Relaxed structures from a DFT study of the reaction O-TiCl3* + H2O → O-TiCl2(OH)* + HCl (co-reactant's ligand exchange; following O-H* + TiCl4 → O-TiCl3* + HCl; the grafted Ti is bonded to two O and one OH of the surface) on hydroxylated monoclinic ZrO2(001), with 7.5 bridging OH per nm²

They can include metastable forms, forms that only their symmetry keeps from distorting, and reference structures, such as a clean host or a free molecule. Many lattices were held, and may come from another functional. Learned potentials proposed many of the starting structures, and made any amorphous part.

A slab (3 Cl, 17 H, 73 O, 1 Ti and 32 Zr atoms), relaxed in r2SCAN+rVV10 with the first 36 atoms held:
126
Lattice="10.2553 0 0 0 10.4642 0 0 0 27.5" pbc="T T F"
H 3.344 1.965 6.001
H 8.471 1.965 6.001
H 3.344 7.197 6
H 8.47 7.197 6.002
O 3.894 1.322 6.456
O 9.021 1.323 6.457
O 3.894 6.554 6.456
O 9.021 6.554 6.456
H 0.603 0.282 6.557
H 5.73 0.278 6.562
H 0.602 5.511 6.561
H 5.73 5.51 6.561
O 4.349 3.903 6.783
O 9.478 3.904 6.783
O 4.349 9.136 6.783
O 9.477 9.136 6.783
O 1.222 0.825 7.076
O 6.349 0.824 7.078
O 1.222 6.057 7.077
O 6.349 6.056 7.077
Zr 3.026 5.014 7.702
Zr 8.153 5.014 7.702
Zr 3.026 10.246 7.702
Zr 8.154 10.246 7.702
Zr 5.121 2.435 7.93
Zr 10.249 2.435 7.93
Zr 5.122 7.667 7.93
Zr 10.249 7.667 7.93
O 1.74 3.493 8.247
O 6.868 3.492 8.246
O 1.74 8.725 8.247
O 6.868 8.724 8.246
O 3.649 1.244 9.036
O 8.777 1.244 9.037
O 3.649 6.476 9.036
O 8.777 6.476 9.036
O 4.068 3.924 9.349
O 9.201 3.925 9.34
O 4.07 9.155 9.331
O 9.199 9.155 9.332
O 0.864 1.637 9.841
O 5.99 1.644 9.837
O 0.865 6.867 9.842
O 5.986 6.873 9.848
Zr 2.496 2.802 10.248
Zr 7.626 2.803 10.238
Zr 2.501 8.031 10.236
Zr 7.63 8.028 10.236
Zr 4.761 0.226 10.668
Zr 9.885 0.221 10.67
Zr 4.767 5.453 10.686
Zr 9.901 5.452 10.681
O 1.325 4.285 11.012
O 6.452 4.291 10.99
O 1.303 9.501 10.999
O 6.443 9.516 10.98
O 3.186 1.339 11.63
O 8.317 1.339 11.624
O 3.186 6.573 11.649
O 8.326 6.565 11.634
O 8.799 3.879 11.925
O 3.654 9.118 11.9
O 8.784 9.106 11.909
O 3.665 3.886 11.957
O 5.531 0.929 12.544
O 0.401 0.927 12.551
O 0.418 6.156 12.574
O 5.534 6.154 12.569
Zr 2.106 4.987 12.916
Zr 7.232 4.986 12.891
Zr 2.093 10.235 12.864
Zr 7.221 10.229 12.86
Zr 4.359 2.414 13.328
Zr 9.481 2.423 13.304
Zr 9.455 7.635 13.306
Zr 4.33 7.656 13.291
O 0.925 3.514 13.678
O 6.047 3.511 13.656
O 0.848 8.805 13.716
O 5.982 8.803 13.67
O 2.765 1.294 14.224
O 7.923 1.29 14.212
O 7.887 6.532 14.233
O 2.749 6.535 14.282
O 8.372 3.994 14.523
O 3.187 9.214 14.468
O 8.324 9.215 14.478
O 3.254 3.989 14.598
O 5.041 7.006 15.242
O 5.117 1.695 15.28
O 10.229 1.713 15.294
O 10.16 7.003 15.298
Zr 1.69 2.749 15.609
Zr 6.891 2.724 15.588
Zr 1.66 8.016 15.568
Zr 6.826 8.022 15.582
Zr 3.823 0.19 15.846
Zr 8.954 0.176 15.859
Zr 3.882 5.502 15.91
Zr 8.892 5.47 15.949
O 5.619 4.328 16.303
O 0.522 4.421 16.34
O 5.642 9.645 16.446
O 0.543 9.657 16.443
O 7.327 6.46 16.734
O 7.59 1.233 16.77
O 2.551 1.336 16.792
H 6.24 4.92 16.78
O 2.247 6.385 16.844
H 6.278 10.253 16.879
O 2.989 8.987 16.996
O 8.132 9.025 17.023
H 1.146 10.19 16.994
O 8.063 3.84 17.071
O 2.894 3.936 17.209
H 3.528 8.408 17.549
H 8.65 8.426 17.575
H 8.595 3.326 17.695
H 3.294 3.286 17.801
Ti 1.333 5.049 17.912
O 4.715 6.442 17.889
H 5.678 6.437 18.039
Cl 9.786 6.424 18.421
H 4.227 6.186 18.71
Cl 0.498 3.116 18.952
Cl 2.604 5.569 19.831

A slab (2 Cl, 16 H, 73 O, 1 Ti and 32 Zr atoms), relaxed in r2SCAN+rVV10 with the first 36 atoms held:
124
Lattice="10.2553 0 0 0 10.4642 0 0 0 27.5" pbc="T T F"
H 3.344 1.965 6.001
H 8.471 1.965 6.001
H 3.344 7.197 6
H 8.47 7.197 6.002
O 3.894 1.322 6.456
O 9.021 1.323 6.457
O 3.894 6.554 6.456
O 9.021 6.554 6.456
H 0.603 0.282 6.557
H 5.73 0.278 6.562
H 0.602 5.511 6.561
H 5.73 5.51 6.561
O 4.349 3.903 6.783
O 9.478 3.904 6.783
O 4.349 9.136 6.783
O 9.477 9.136 6.783
O 1.222 0.825 7.076
O 6.349 0.824 7.078
O 1.222 6.057 7.077
O 6.349 6.056 7.077
Zr 3.026 5.014 7.702
Zr 8.153 5.014 7.702
Zr 3.026 10.246 7.702
Zr 8.154 10.246 7.702
Zr 5.121 2.435 7.93
Zr 10.249 2.435 7.93
Zr 5.122 7.667 7.93
Zr 10.249 7.667 7.93
O 1.74 3.493 8.247
O 6.868 3.492 8.246
O 1.74 8.725 8.247
O 6.868 8.724 8.246
O 3.649 1.244 9.036
O 8.777 1.244 9.037
O 3.649 6.476 9.036
O 8.777 6.476 9.036
O 4.072 3.926 9.344
O 9.198 3.926 9.338
O 4.072 9.157 9.333
O 9.198 9.155 9.334
O 0.861 1.645 9.845
O 5.99 1.643 9.841
O 0.859 6.877 9.846
O 5.987 6.873 9.85
Zr 2.5 2.801 10.242
Zr 7.626 2.805 10.241
Zr 2.503 8.03 10.236
Zr 7.628 8.031 10.238
Zr 4.764 0.223 10.669
Zr 9.888 0.22 10.673
Zr 4.767 5.453 10.689
Zr 9.893 5.454 10.674
O 1.33 4.3 10.985
O 6.448 4.286 11.004
O 1.317 9.514 10.987
O 6.443 9.514 10.991
O 3.193 1.337 11.624
O 8.314 1.34 11.63
O 3.188 6.571 11.643
O 8.32 6.569 11.632
O 3.665 3.881 11.941
O 8.798 3.881 11.92
O 3.663 9.112 11.909
O 8.786 9.111 11.914
O 0.395 0.91 12.555
O 5.535 0.928 12.558
O 0.404 6.147 12.574
O 5.529 6.153 12.586
Zr 2.087 4.98 12.886
Zr 7.244 4.996 12.9
Zr 2.102 10.241 12.86
Zr 7.223 10.224 12.876
Zr 4.371 2.421 13.32
Zr 9.468 2.418 13.302
Zr 9.46 7.647 13.309
Zr 4.338 7.659 13.303
O 0.94 3.471 13.625
O 6.029 3.555 13.693
O 0.877 8.797 13.691
O 5.991 8.786 13.685
O 2.787 1.292 14.218
O 7.899 1.298 14.225
O 7.901 6.537 14.235
O 2.751 6.525 14.257
O 8.377 3.989 14.516
O 3.205 9.22 14.481
O 8.33 9.219 14.491
O 3.246 3.976 14.555
O 10.224 1.706 15.288
O 5.105 1.758 15.308
O 5.023 7.007 15.325
O 10.187 7.043 15.288
Zr 1.679 2.741 15.598
Zr 6.887 2.779 15.618
Zr 1.683 8.038 15.554
Zr 6.831 8.012 15.619
Zr 3.848 0.215 15.844
Zr 3.846 5.444 15.835
Zr 8.929 0.196 15.868
Zr 8.957 5.479 15.947
O 0.609 4.448 16.189
O 5.623 4.437 16.396
O 0.524 9.661 16.435
O 5.681 9.693 16.424
O 7.411 6.481 16.748
O 2.558 1.337 16.792
O 7.57 1.265 16.782
H 6.259 5.094 16.779
O 2.327 6.417 16.842
H 1.151 10.254 16.892
H 6.308 10.315 16.853
O 3.012 9.004 16.959
O 8.105 3.853 17.065
O 8.14 9.048 17.056
O 2.914 3.962 17.2
H 8.719 8.419 17.501
H 8.647 3.319 17.666
H 3.315 3.297 17.774
Ti 1.304 5.113 17.856
O 9.906 6.083 17.919
H 3.113 8.698 17.865
H 9.345 6.08 18.704
Cl 0.479 3.084 18.795
Cl 2.224 5.769 19.831

A slab (2 Cl, 16 H, 73 O, 1 Ti and 32 Zr atoms), relaxed in r2SCAN+rVV10 with the first 36 atoms held:
124
Lattice="10.2553 0 0 0 10.4642 0 0 0 27.5" pbc="T T F"
H 3.344 1.965 6.001
H 8.471 1.965 6.001
H 3.344 7.197 6
H 8.47 7.197 6.002
O 3.894 1.322 6.456
O 9.021 1.323 6.457
O 3.894 6.554 6.456
O 9.021 6.554 6.456
H 0.603 0.282 6.557
H 5.73 0.278 6.562
H 0.602 5.511 6.561
H 5.73 5.51 6.561
O 4.349 3.903 6.783
O 9.478 3.904 6.783
O 4.349 9.136 6.783
O 9.477 9.136 6.783
O 1.222 0.825 7.076
O 6.349 0.824 7.078
O 1.222 6.057 7.077
O 6.349 6.056 7.077
Zr 3.026 5.014 7.702
Zr 8.153 5.014 7.702
Zr 3.026 10.246 7.702
Zr 8.154 10.246 7.702
Zr 5.121 2.435 7.93
Zr 10.249 2.435 7.93
Zr 5.122 7.667 7.93
Zr 10.249 7.667 7.93
O 1.74 3.493 8.247
O 6.868 3.492 8.246
O 1.74 8.725 8.247
O 6.868 8.724 8.246
O 3.649 1.244 9.036
O 8.777 1.244 9.037
O 3.649 6.476 9.036
O 8.777 6.476 9.036
O 4.072 3.926 9.345
O 9.198 3.926 9.338
O 4.072 9.157 9.333
O 9.198 9.155 9.334
O 0.861 1.645 9.845
O 5.99 1.642 9.841
O 0.859 6.877 9.845
O 5.987 6.873 9.85
Zr 2.5 2.802 10.242
Zr 7.625 2.805 10.24
Zr 2.502 8.03 10.236
Zr 7.628 8.032 10.239
Zr 4.763 0.224 10.669
Zr 9.888 0.221 10.673
Zr 4.767 5.453 10.689
Zr 9.892 5.455 10.674
O 1.329 4.3 10.985
O 6.448 4.286 11.004
O 1.317 9.514 10.988
O 6.442 9.515 10.992
O 3.192 1.338 11.625
O 8.314 1.341 11.63
O 3.188 6.572 11.642
O 8.32 6.57 11.632
O 3.664 3.882 11.942
O 8.798 3.881 11.921
O 3.662 9.114 11.91
O 8.785 9.112 11.914
O 0.395 0.912 12.555
O 5.535 0.929 12.557
O 0.404 6.148 12.573
O 5.529 6.154 12.586
Zr 2.086 4.981 12.886
Zr 7.243 4.997 12.9
Zr 2.101 10.242 12.862
Zr 7.222 10.225 12.875
Zr 4.371 2.422 13.32
Zr 9.468 2.419 13.302
Zr 9.459 7.648 13.308
Zr 4.338 7.66 13.303
O 0.938 3.473 13.627
O 6.029 3.555 13.693
O 0.876 8.798 13.692
O 5.989 8.788 13.685
O 2.786 1.293 14.219
O 7.899 1.299 14.225
O 7.9 6.538 14.234
O 2.751 6.525 14.257
O 8.377 3.99 14.517
O 3.203 9.22 14.483
O 8.329 9.219 14.49
O 3.245 3.976 14.557
O 10.224 1.707 15.288
O 5.106 1.757 15.307
O 5.022 7.009 15.326
O 10.187 7.042 15.286
Zr 1.678 2.745 15.598
Zr 6.887 2.779 15.618
Zr 1.682 8.037 15.555
Zr 6.83 8.013 15.619
Zr 3.847 0.216 15.845
Zr 3.846 5.444 15.835
Zr 8.929 0.196 15.867
Zr 8.955 5.481 15.947
O 0.607 4.449 16.192
O 5.625 4.438 16.395
O 0.523 9.661 16.433
O 5.679 9.694 16.427
O 7.408 6.483 16.749
O 2.562 1.344 16.793
O 7.57 1.266 16.782
H 6.261 5.094 16.78
O 2.33 6.418 16.842
H 1.149 10.248 16.898
H 6.307 10.314 16.856
O 3.007 9.008 16.964
O 8.104 3.854 17.066
O 8.139 9.049 17.055
O 2.916 3.968 17.206
H 8.717 8.42 17.501
H 8.643 3.322 17.672
H 3.31 3.291 17.771
Ti 1.303 5.115 17.859
O 9.904 6.084 17.915
H 3.122 8.688 17.863
H 9.351 6.094 18.705
Cl 0.488 3.092 18.806
Cl 2.186 5.81 19.838

A slab (2 Cl, 16 H, 73 O, 1 Ti and 32 Zr atoms), relaxed in r2SCAN+rVV10 with the first 36 atoms held:
124
Lattice="10.2553 0 0 0 10.4642 0 0 0 27.5" pbc="T T F"
H 3.344 1.965 6.001
H 8.471 1.965 6.001
H 3.344 7.197 6
H 8.47 7.197 6.002
O 3.894 1.322 6.456
O 9.021 1.323 6.457
O 3.894 6.554 6.456
O 9.021 6.554 6.456
H 0.603 0.282 6.557
H 5.73 0.278 6.562
H 0.602 5.511 6.561
H 5.73 5.51 6.561
O 4.349 3.903 6.783
O 9.478 3.904 6.783
O 4.349 9.136 6.783
O 9.477 9.136 6.783
O 1.222 0.825 7.076
O 6.349 0.824 7.078
O 1.222 6.057 7.077
O 6.349 6.056 7.077
Zr 3.026 5.014 7.702
Zr 8.153 5.014 7.702
Zr 3.026 10.246 7.702
Zr 8.154 10.246 7.702
Zr 5.121 2.435 7.93
Zr 10.249 2.435 7.93
Zr 5.122 7.667 7.93
Zr 10.249 7.667 7.93
O 1.74 3.493 8.247
O 6.868 3.492 8.246
O 1.74 8.725 8.247
O 6.868 8.724 8.246
O 3.649 1.244 9.036
O 8.777 1.244 9.037
O 3.649 6.476 9.036
O 8.777 6.476 9.036
O 4.07 3.927 9.345
O 9.201 3.926 9.334
O 4.071 9.158 9.334
O 9.2 9.154 9.331
O 0.863 1.642 9.845
O 5.988 1.646 9.842
O 0.862 6.873 9.847
O 5.982 6.877 9.854
Zr 2.501 2.801 10.245
Zr 7.627 2.804 10.237
Zr 2.503 8.03 10.238
Zr 7.628 8.03 10.236
Zr 4.763 0.226 10.672
Zr 9.892 0.217 10.669
Zr 4.759 5.454 10.691
Zr 9.895 5.452 10.674
O 1.325 4.289 10.998
O 6.449 4.292 10.992
O 1.316 9.507 10.994
O 6.445 9.52 10.984
O 3.188 1.339 11.635
O 8.318 1.337 11.624
O 3.186 6.576 11.648
O 8.324 6.568 11.623
O 3.664 3.88 11.942
O 8.799 3.875 11.908
O 3.665 9.119 11.911
O 8.788 9.111 11.907
O 0.397 0.902 12.556
O 5.531 0.925 12.56
O 0.403 6.139 12.584
O 5.525 6.148 12.591
Zr 2.081 4.961 12.905
Zr 7.241 4.991 12.881
Zr 2.105 10.241 12.873
Zr 7.223 10.232 12.865
Zr 4.357 2.418 13.333
Zr 9.481 2.416 13.292
Zr 4.335 7.666 13.298
Zr 9.475 7.657 13.296
O 0.935 3.464 13.65
O 6.035 3.54 13.679
O 0.892 8.788 13.702
O 5.994 8.79 13.675
O 2.781 1.28 14.247
O 7.909 1.299 14.219
O 7.917 6.538 14.211
O 2.753 6.516 14.27
O 3.247 3.959 14.543
O 8.384 3.998 14.489
O 3.208 9.205 14.488
O 8.332 9.221 14.475
O 5.125 1.744 15.313
O 10.218 1.699 15.286
O 5.037 7.026 15.311
O 10.174 7.08 15.305
Zr 6.911 2.764 15.603
Zr 1.704 8.008 15.573
Zr 6.846 8.012 15.595
Zr 1.643 2.728 15.684
Zr 3.908 5.425 15.795
Zr 3.857 0.205 15.85
Zr 8.945 0.175 15.859
Zr 8.96 5.486 15.892
O 0.666 4.597 16.101
O 5.704 4.448 16.35
O 0.554 9.662 16.417
O 5.673 9.662 16.444
H 6.333 5.133 16.713
O 7.403 6.458 16.703
O 2.608 1.326 16.836
O 7.602 1.258 16.779
O 2.441 6.385 16.907
H 1.174 10.204 16.938
H 6.304 10.267 16.887
O 8.199 3.838 17.027
O 2.988 9.013 17.003
O 8.145 9.032 17.039
O 3.087 3.958 17.142
H 8.792 3.283 17.551
H 8.662 8.413 17.568
H 3.489 3.282 17.7
H 3.387 8.498 17.709
Ti 1.43 4.971 17.795
O 0.771 3.069 17.866
Cl 9.882 6.317 18.383
H 1.159 2.53 18.568
Cl 2.229 4.824 19.924
